First-principles data

[r²SCAN] orthorhombic TiNbWO8 in Amm2, Zr replacing Nb (Zr_Nb), 1 out of 4: DOS spin polarization near EF = -59.84 %
[PET-OMat-S (machine-learned potential)] tetragonal ScU3Cu8Si8 in I4mm: isotropic shear modulus μ (Hill approximation) = 30.51 GPa, VRH Young's modulus = 84.51 GPa, ω_max(Γ) of the simulation cell = 382.6 1/cm, formation energy referenced to the P4/nmm phases of UCu2Si2 and ScCu2Si2 = 2.891 meV/atom, Poisson's ratio νH in the Hill approximation = 0.385, polycrystalline longitudinal sound velocity = 4.523 km s⁻¹
[DD-RSH-CAM] triclinic RbAuS2O8 in P-1, neutral Au self-interstitial (Au_i), 36-atom host supercell: computed energy of the lowest unoccupied state relative to the highest occupied state = 4.722 eV, net spin magnetisation per cell = 1 μ_B, maximum local spin moment = 0.632 μ_B
[r2SCAN+D4] trigonal MgCd3SeTe3 in P3m1: computed smallest direct gap = 1.048 eV
[GGA-PBEsol] Fr2AgAuCl6 in I4/mmm, (100) surface, 10.9 Å film: surface formation energy = 0.14 J/m²
[WC] (001)-oriented cubic Hf4AuS8 surface in F-43m, thickness t = 10.4 Å: vacuum work function = 4.78 eV
[LDA] (010)-oriented monoclinic KCl2 surface in C2/m, thickness t = 6.5 Å: electron affinity = 3.43 eV
[AM05] monoclinic SrLuF5 in C2/c (remark: doubtful: it includes the strain energy of another functional's geometry): heat of formation = -4.05 eV per atom